We ran PBEsol on the (110) surface of MgSnBi2 (I-42d) (7.1 Å film) and found that its E_surf is 0.4 J m-2.
When sodalite-type ZnO is calculated with r2SCAN, the cell parameter a is 5.594 Å.
When a Br-for-S substitution (Br(S)) (site 1 of 4) in WMo2SnS8 (P-6m2) (site fraction 1/24) is calculated with rVV10, the substitution energy is 1.6 eV.
We ran HSE06 on a neutral missing Ni atom (v(Ni)) in Ti3Pt2NiSi3 (P3m1) (pure-element reservoirs, 36-atom supercell) and found that its E_f is 2.7 eV.